{"formula": "cubic Ir", "sg": "Fd-3m", "xc": "PBE+SOC", "density of states within about 0.2 eV of the Fermi level [states/eV per atom]": 1.756}
{"formula": "monoclinic Fe3Co2Ni2", "sg": "Cm", "case": "(010) plane strained biaxially by +4.5%", "xc": "DFT-PBEsol", "volume [Å³/atom]": 11.5}
{"formula": "Sn3Se4S2", "case": "two-dimensional crystal", "xc": "HSE06@PBE", "ionization energy [eV]": 6.78}
{"formula": "monoclinic AuCu3Ge4", "sg": "P2/m", "case": "uniaxial strain ε = +1.5% along [100]", "xc": "DFT-PBEsol", "density of states within about 0.2 eV of the Fermi level [states/eV per atom]": 0.348, "energy relative to the unstrained cell [meV/atom]": 1.533, "uniaxial stress, positive in tension [GPa]": 2.218}
{"formula": "trigonal B6P5N", "sg": "P31m", "xc": "MACE-MPA-0+D3(BJ) (machine-learned potential)", "energy of formation [eV/atom]": -0.37}
{"formula": "trigonal CdPbPCl", "sg": "P3m1", "xc": "DFT-r2SCAN", "density of states within about 0.2 eV of the Fermi level [states/eV per atom]": 0.244}
{"formula": "orthorhombic SnMoO5", "sg": "Amm2", "case": "external pressure of 15 GPa", "xc": "DFT (LDA)", "volume [Å³/atom]": 12.6}
{"formula": "rhombohedral LuMn3B4O12", "sg": "R32", "xc": "PBE+U", "volume [Å³/atom]": 10.3}